K$_2$NiCl$_6$ (Fm$\bar{3}$m)
functional: r²SCAN+U+rVV10
formation energy: -1.3 eV/atom

C$_{16}$H$_{12}$F$_3$NO$_4$S (P$\bar{1}$)
functional: r²SCAN+rVV10
mean Bader basin volume (C): 9.6 Å³
mean Bader basin volume (H): 6.4 Å³
mean Bader basin volume (O): 16.4 Å³
mean Bader basin volume (N): 11.5 Å³
mean Bader basin volume (S): 6.0 Å³
mean Bader basin volume (F): 15.1 Å³

La6FeBi2 (P-62m)
functional: r²SCAN+rVV10
plasma frequency: 1.53 eV
rms Fermi velocity: 1.48 ×10⁵ m/s
resistivity times mean free path: 33.2 ×10⁻¹⁶ Ω m²
lowest plasma frequency: 1.50 eV
highest plasma frequency: 1.59 eV
resistivity times mean free path along best axis: 31.1 ×10⁻¹⁶ Ω m²

Mg2ZnIrO6 (R3)
functional: r2SCAN
distance to the next valence band of its spin: 0.10 eV

ZrSnF$_6$ (P2/c), 119Sn Mössbauer spectrum
functional: r²SCAN+rVV10
isomer shift against CaSnO3 or SnO2 (Sn): 4.17 mm/s
quadrupole splitting (Sn): 0.98 mm/s
field gradient Vzz (Sn): -11.7 ×10²¹ V/m²
field gradient's asymmetry (Sn): 0.27

AgHgAt2 (P-1)
functional: r²SCAN+rVV10
volume: 36 Å³/atom

Hf$_2$TiNi$_2$Pd$_2$As$_4$ (Pm)
functional: r2SCAN
mean Bader charge (Hf): 1.69 e
mean Bader charge (Ti): 1.45 e
mean Bader charge (Ni): -0.16 e
mean Bader charge (Pd): -0.48 e
mean Bader charge (As): -0.89 e

K2Ni(H2P2O7)2·2H2O (P-1)
functional: HSE06
sizes of the largest moments within atomic spheres (Ni): 1.76 μB

LaNiCuGa2 (P4/nmm)
functional: r2SCAN
colour CIELAB (L*): 79
colour CIELAB (a*): 0.00
colour CIELAB (b*): 6
colour CIELAB (C*): 6

Ca$_3$Ag$_4$Zn$_4$ (C2/m)
functional: r2SCAN
interband ε2 (3 eV): 3.3
interband ε2 (5 eV): 3.5

C9H11N3O2 (Cc)
functional: r²SCAN+rVV10
electron density of states mass: 15 m_e
effective density of conduction states at 300 K: 1.5e+21 per cm³
distance to the next conduction band: 0.00 eV
hole mass: 17 m_e
hole density of states mass: 14 m_e
effective density of valence states at 300 K: 1.4e+21 per cm³

FeNi4Al (C2/m)
functional: r2SCAN
formation energy: -0.2 eV/atom

PrNi2Ge2 (I4/mmm)
functional: r2SCAN
formation energy: -0.7 eV/atom

β-sodium monouranate (Pbca)
functional: r2SCAN
field gradient Vzz (Na): 0.37 ×10²¹ V/m²
field gradient's asymmetry (Na): 0.76
quadrupole coupling size (Na): 0.937 MHz
highest NQR line (Na): 0.512 MHz
field gradient Vzz (U): 44.2 ×10²¹ V/m²
field gradient's asymmetry (U): 0.33

EuCo$_2$As$_2$ (I4/mmm)
functional: r2SCAN
resistivity times mean free path along worst axis: 17.8 ×10⁻¹⁶ Ω m²
spin polarisation of current: 33 %

TiCr$_4$Al (F$\bar{4}$3m)
functional: r2SCAN
interband ε2 (0.5 eV): 84
interband ε2 (0.75 eV): 58
interband ε2 (1 eV): 50
interband ε2 (1.25 eV): 58
interband ε2 (1.5 eV): 51
interband ε2 (2 eV): 36

LaY$_3$Ru (P$\bar{1}$)
functional: r2SCAN
volume: 31 Å³/atom

K$_2$(H$_6$TeO$_6$)(NO$_3$)$_2$·2H$_2$O (P2$_1$/c)
functional: r2SCAN
elastic constant (C46): -4.9 GPa

Ba$_3$Pd$_8$In (R3m)
functional: r2SCAN
interband ε2 (0.5 eV): 12
interband ε2 (0.75 eV): 21
interband ε2 (1 eV): 31
interband ε2 (1.25 eV): 27
interband ε2 (1.5 eV): 27
interband ε2 (2 eV): 22

Y3ZnAl3Sn2 (P-62m)
functional: r2SCAN
mean Bader charge (Y): 1.53 e
mean Bader charge (Zn): -1.32 e
mean Bader charge (Al): 0.20 e
mean Bader charge (Sn): -1.93 e

Y$_5$GeAs$_4$ (I4/m)
functional: r2SCAN
mean Bader basin volume (Y): 15.8 Å³
mean Bader basin volume (Ge): 34.3 Å³
mean Bader basin volume (As): 33.7 Å³

Tb$_4$OsBr$_4$ (C2/c)
functional: r²SCAN+rVV10
hole mass (along c): 0.67 m_e
hole mass (along a): 38 m_e
hole mass (along b): 43 m_e

Np2TcIr3P4 (P-4m2)
functional: r2SCAN
states at the Fermi level: 0.35 per eV per atom

Dy(IO$_3$)$_3$ (dysprosium(III) iodate) (P2$_1$/c)
functional: r²SCAN shifted to the HSE06 gap
refractive index at long wavelengths: 2.00
electronic permittivity: 4.01
refractive index at 589 nm: 2.05
birefringence at long wavelengths: 0.100
birefringence at 589 nm: 0.111
Abbe number: 28